Task: estimate the r²SCAN result for TaCoSi (space group P21/m).
Answer: interband ε2 (0.5 eV) 37, interband ε2 (0.75 eV) 29, interband ε2 (1 eV) 29, interband ε2 (1.25 eV) 31, interband ε2 (1.5 eV) 33 and interband ε2 (2 eV) 26